DFT results

- TaIr2 in I41/amd: HSE03 density of states within about 0.4 eV of the Fermi level 0.373 states/eV per atom
- Ca4Bi3SbO14 in C2/m: PBEsol mean electron mass 0.29 m_e
- Ca3Pd2Au, (110)-oriented slab, approximately 7 Å thick: WC density of states within about 0.2 eV of the Fermi level 0.311 states/eV per atom
- ordered Cd0.25Hg0.25Zn0.5Te0.5Se0.5 in Pm: GAM shear modulus (Hill average) 15.36 GPa, Young's modulus (Hill average) 40.07 GPa, highest zone-centre vibration of the computed cell 162.6 cm⁻¹, energy of mixing from CdHgZn2Te4 and CdHgZn2Se4 in the Pm structure 11.04 meV/atom, Poisson's ratio (Hill average) 0.304, longitudinal speed of sound in a polycrystal 3.120 km/s
- Ca2MnBiO6(010) surface in C2/m, film thickness 5.6 Å: LDA (remark: not the ground state) largest spin moment on one atom 1.896 μB
- UPt(001) surface in Cmcm, film thickness 7.9 Å: PBEsol surface energy 1.7 J/m2
- V7Pt(100) surface in I4/mmm, film thickness 4.2 Å: r2SCAN calculated band gap 0.0 eV
- ordered Ta0.5Nb1.5O5 in P1, neutral Nb vacancy (site 1 of 3), supercell of 28 atoms: r2SCAN+D3(BJ) net spin moment of the cell 1 μB, largest spin moment on one atom 0.395 μB
- Mn12W2CrFe in Imm2: MACE-MPA-0 (machine-learned potential) energy of formation 0.0 eV/atom
- CaLaYAg in P4mm: r2SCAN lattice constant a 3.617 Å, lattice constant c 9.641 Å, density 4.948 g/cm³, mean distance to the nearest neighbour 3.253 Å, shortest distance between two atoms 3.084 Å
- BaPdZn2 in Cmcm: HSE06 calculated band gap 0.0 eV
- Y2PtIn(110) surface in P4/mmm, film thickness 7.5 Å: HISS (remark: doubtful) density of states within about 0.2 eV of the Fermi level 0.779 states/eV per atom
- cobalt monotelluride in P4/nmm, Au substitutional on Co, sublattice concentration 1/16: r2SCAN+rVV10 density of states within about 0.4 eV of the Fermi level 0.837 states/eV per atom
- Ta2NbAsP2, (010) film, about 15 Å thick ({10-10} on the underlying hexagonal axes): BEEF-vdW density of states within about 0.2 eV of the Fermi level 0.370 states/eV per atom
- Ni6SnTe2(100) surface in I4mm, film thickness 3.7 Å: PBEsol density of states within about 0.2 eV of the Fermi level 1.180 states/eV per atom
- Sc3URe8 in P3m1: r2SCAN density of states within about 0.4 eV of the Fermi level 0.813 states/eV per atom, spin polarisation near the Fermi level 3.34 %, largest spin moment on one atom 1.772 μB